Computed values

Q: What does rev-vdW-DF2 give for the surface reaction C5H5* → cyclo[CCHCHCHCH]* + H* over Mo(111)?
A: The C-H distance in the transition state (breaking bond) is 1.58 Å, the magnitude of the transition state's imaginary frequency (rigid slab) is 1050 cm-1, the net Bader charge on the adsorbate in the transition state is -0.88 e and the zero-point correction to the forward barrier is -0.17 eV.

Q: What does rev-vdW-DF2 give for the reaction CHC* + O* → C2* + OH* on Ir(111)?
A: The C-H distance in the transition state (breaking bond) is 1.37 Å, the H-O distance in the transition state (forming bond) is 1.23 Å, the magnitude of the transition state's imaginary frequency (rigid slab) is 1286 cm-1, the net Bader charge on the adsorbate in the transition state is -1.07 e and the zero-point correction to the forward barrier is -0.13 eV.

Q: What does rev-vdW-DF2 give for the reaction Ir(cod)* → Ir(cyclo[CH2CH2CHCHCH2CHCHCH])* + H* on Al/Ir-terminated IrAl(110) (cod: 1,5-cyclooctadiene)?
A: The C-H distance in the transition state (breaking bond) is 1.72 Å, the magnitude of the transition state's imaginary frequency (rigid slab) is 679 cm-1, the net Bader charge on the adsorbate in the transition state is -0.67 e and the zero-point correction to the forward barrier is -0.22 eV.

Q: What does rev-vdW-DF2 give for *CHC + *O → *C2 + *OH on Rh(111)?
A: The C-H distance in the transition state (breaking bond) is 1.45 Å, the H-O distance in the transition state (forming bond) is 1.21 Å, the magnitude of the transition state's imaginary frequency (rigid slab) is 1436 cm-1, the net Bader charge on the adsorbate in the transition state is -1.13 e and the zero-point correction to the forward barrier is -0.14 eV.

Task: estimate the rev-vdW-DF2 result for the elementary step CH3CHCH* + * → CH3CHC* + H* on θ-CuAl2(001) with Al termination.
Answer: C-H distance in the transition state (breaking bond) 1.67 Å, magnitude of the transition state's imaginary frequency (rigid slab) 904 cm-1, net Bader charge on the adsorbate in the transition state -2.22 e and zero-point correction to the forward barrier -0.17 eV

Task: estimate the rev-vdW-DF2 result for the decomposition of surface-bound CCHCH2CO to surface-bound CCHCHCO and hydrogen adatom on Ru(0001).
Answer: C-H distance in the transition state (breaking bond) 1.52 Å, magnitude of the transition state's imaginary frequency (rigid slab) 833 cm-1, net Bader charge on the adsorbate in the transition state -1.08 e and zero-point correction to the forward barrier -0.13 eV

Q: What does rev-vdW-DF2 give for the elementary step CH3* + * → CH2* + H* on tetragonal MoSi2(112) with Si termination (remark: the surface itself rearranges)?
A: The C-H distance in the transition state (breaking bond) is 1.71 Å, the magnitude of the transition state's imaginary frequency (rigid slab) is 801 cm-1, the net Bader charge on the adsorbate in the transition state is -1.10 e and the zero-point correction to the forward barrier is -0.14 eV.

Q: What does rev-vdW-DF2 give for the reaction CH3CH2CH2* → CH3CH2CH* + H* on Si-terminated IrSi(011) (axes b < a < c)?
A: The C-H distance in the transition state (breaking bond) is 1.67 Å, the magnitude of the transition state's imaginary frequency (rigid slab) is 644 cm-1, the net Bader charge on the adsorbate in the transition state is -0.62 e and the zero-point correction to the forward barrier is -0.12 eV.